DFT results

With r2SCAN meta-GGA, we obtain for Cu2GeS3 (space group P31m) a rigidity modulus of 19.6 GPa, a Young modulus of 54.1 GPa, a ν of 0.38, a theoretical density of 4.43 g cm⁻³, a bulk modulus −V(∂P/∂V) of 74.2 GPa and a universal anisotropy of 3.0. As measured, Cu2GeS3 (α, tetragonal) has a density of 4.46 g/cm³ (experimental).
Calculations on Zn4Nb (space group Imma) with r2SCAN meta-GGA yield a mean Bader charge on niobium atoms of 0.83 e and a mean Bader charge on zinc atoms of -0.21 e.
Calculations on C17H12F12N12 (space group I-4) with r2SCAN+rVV10 yield a mean Bader charge on carbon atoms of 0.76 e, a mean Bader charge on hydrogen atoms of 0.12 e, a mean Bader charge on nitrogen atoms of -0.52 e and a mean Bader charge on fluorine atoms of -0.67 e.
With r2SCAN meta-GGA, we obtain for Zn6Y2Ge3 (space group P-62m) a V/N of 17.8 A^3/atom.
With r2SCAN meta-GGA, we obtain for AuPt3CaB (space group P6/mmm) a shortest Pt–B bond length of 2.17 Å, a shortest Pt–Au bond length of 2.81 Å, a shortest Ca–Pt bond length of 3.13 Å and a shortest Ca–Au bond length of 3.19 Å.
Calculations on V2Sc (space group I4/mmm) with r2SCAN + SOC yield a magneto-crystalline anisotropy energy density K_MCA of 0.23 MJ/m³ and a magnetocrystalline energy of 0.038 meV per magnetic atom.
With r2SCAN+rVV10, we obtain for Zn3Te2Se (space group Cc) a pressure derivative of the band gap of 81.4 meV/GPa, a calculated band gap volume deformation potential of -4.61 eV, a calculated rate of change of the minimum vertical gap with the natural logarithm of volume of -4.61 eV and a bulk modulus −V(∂P/∂V) of 56.7 GPa.
With r2SCAN meta-GGA, we obtain for Ni2Zr3 (space group P4/mbm) a Zr 4d PDOS per atom integrated over occupied states of 3.1, a zirconium 4d band centre (filled states only, Fermi level at zero) of -1.94 eV, a Ni 3d PDOS per atom integrated over occupied states of 8.8 and a nickel 3d band centre (filled states only, Fermi level at zero) of -2.32 eV.
Calculations on In5Fe2Y4 (space group P2/m) with r2SCAN meta-GGA yield a ΔH_f of -0.35 eV atom⁻¹.
Calculations on Zn5ScCa4 (space group P4/mmm) with r2SCAN meta-GGA yield an absorptive part of the interband relative permittivity at 0.5 eV of 70, an absorptive part of the interband relative permittivity at 0.75 eV of 27, an absorptive part of the interband relative permittivity at 1 eV of 14, an absorptive part of the interband relative permittivity at 1.25 eV of 11, an absorptive part of the interband relative permittivity at 1.5 eV of 9.0 and an absorptive part of the interband relative permittivity at 2 eV of 7.9.
With r2SCAN meta-GGA, we obtain for In3Ni2 (space group P-3m1) a K_0 of 110 GPa.
Calculations on Be2Ru2Sc (space group P4/mbm) with r2SCAN meta-GGA yield an EFG tensor eigenvalue V_zz for Sc of 1.15 ×10²¹ V/m², a η of the EFG at Sc of 0.00, a magnitude of e²qQ/h at the Sc site of 6.12 MHz, a highest nuclear quadrupole resonance frequency of scandium of 1.31 MHz, an EFG tensor eigenvalue V_zz for Ru of -8.08 ×10²¹ V/m² and a η of the EFG at Ru of 0.55.
Calculations on PuMnMg2O6 (space group R3) with r2SCAN+U shifted to the HSE06 gap yield a calculated onset energy in excess of the band gap E_g of 0.08 eV, an E_onset (direct absorption, α = 10/μm) of 2.65 eV, an α_direct at λ = 589 nm of 0.00 per μm and an ideal PCE at 0.5 μm absorber thickness (direct transitions only) of 10.0 %.
Calculations on BaPd5Bi3 (space group Cmcm) with r2SCAN meta-GGA yield an EFG tensor eigenvalue V_zz for Ba of 2.51 ×10²¹ V/m², a η of the EFG at Ba of 0.31, a magnitude of e²qQ/h at the Ba site of 14.3 MHz and a highest nuclear quadrupole resonance frequency of barium of 7.29 MHz.
Calculations on AlFeBi2O6 (space group R3) with r2SCAN+U yield an effective mass of holes in the a–b plane of 2.2 m_e and a m*_h,∥c of 6.1 m_e.
Calculations on Zr4C2SbP (space group P-6m2) with r2SCAN meta-GGA yield a color coordinate L* of 76, an a* coordinate in CIELAB color space of 2, a CIELAB b* of 9 and a C* value in CIELAB color space of 10.
With r2SCAN+rVV10, we obtain for BaAg2SnSe2S2 (space group C2) a bulk modulus divided by modulus of rigidity of 2.46, a longitudinal sound velocity of 3.32 km s⁻¹, a sound velocity v_T (shear mode) of 1.71 km s⁻¹, an average elastic wave velocity v_m of 1.91 km s⁻¹, a Debye characteristic temperature of 191 K and a κ_min of 0.42 W/m·K.
Calculations on C8H12FeN2O4S (space group Pmc2_1) with r2SCAN+rVV10 yield an EFG tensor eigenvalue V_zz for S of 1.33 ×10²¹ V/m², a η of the EFG at S of 0.62, a magnitude of e²qQ/h at the S site of 2.22 MHz and a highest nuclear quadrupole resonance frequency of sulfur of 1.18 MHz.
With HSE06 hybrid DFT, we obtain for Cs4(O2)6Br (space group Im-3) a calculated minimum direct band gap of 1.31 eV.
Calculations on ZnVNb2 (space group P4/mmm) with r2SCAN meta-GGA yield a reflectance at 450 nm of 55 %, a reflectance at 550 nm of 55 %, a reflectance at 633 nm of 59 % and a reflectance at 650 nm of 59 %.
With r2SCAN meta-GGA, we obtain for NiCaSiN (space group P4/nmm) a product of resistivity and electron mean free path along the least favourable axis of 37.0 ×10⁻¹⁶ Ω m².
With r2SCAN+U, we obtain for PuPa3O8 (space group Pm-3m) a mean Bader charge on protactinium atoms of 2.80 e, a mean Bader charge on plutonium atoms of 2.14 e and a mean Bader charge on oxygen atoms of -1.32 e.
Calculations on In2ScBiO6 (space group R3) with r2SCAN meta-GGA yield a mean Bader charge on bismuth atoms of 1.94 e, a mean Bader charge on scandium atoms of 2.12 e, a mean Bader charge on indium atoms of 1.94 e and a mean Bader charge on oxygen atoms of -1.32 e.
Calculations on C4H14Cl2N2 (space group P2_1/c) with r2SCAN+rVV10 yield a magnitude of e²qQ/h at the Cl site of 3.37 MHz and a highest nuclear quadrupole resonance frequency of chlorine of 1.82 MHz.